| crystal | symmetry | case | functional | magnetic moment [μB/atom] |
|---|---|---|---|---|
| MoV3O8 | C2/m, No. 12 | +1.5% biaxial strain in the (001) plane | DFT-r2SCAN | 0.42 |